Calculated properties

Task: estimate the r2SCAN+rVV10 result for Mg2In3(1 7 0) (space group Cmmm).
Answer: work function Φ 3.96 eV